{"compound": "platinum(001) in contact with corundum-structured alumina(01−12)", "method": "r2SCAN+rVV10 with HSE06 band edges", "electron barrier [eV]": 4.65}
{"compound": "zirconium monotelluride (10-11) [P-6m2]/cobalt disilicide (110) [Fm-3m], fit 3", "method": "r2SCAN+rVV10", "work of separation [J/m²]": 2.82, "shortest distance across [Å]": 2.60, "contact potential [eV]": -1.71}
{"compound": "titanium(10-11) [P63/mmc]/barium ditelluride (101) [I4/mcm], fit 2", "method": "r2SCAN+rVV10", "remark": "this method failed a lab check: work of separation", "work of separation [J/m²]": 2.52}
{"compound": "Rh3Np2As", "space_group": "#166", "method": "r²SCAN", "volume [Å³ per atom]": 17.9}